Calculated properties

Crystal & Space group & System & Theory & Remark & Result \\
\hline
monoclinic CdZn3S2Se2 & Cm & - & Stillinger-Weber (force field) & without LO-TO splitting & highest phonon wavenumber at q = 0 (without LO–TO splitting) 442 cm⁻¹ \\
HgZn4Te5 & I-4m2 & neutral Te vacancy (site 2 of 3), 30-atom cell & RS-DDH & - & theoretical largest E_g near the Fermi energy 1.634 eV; theoretical energy separation between the highest filled and lowest empty states 1.634 eV \\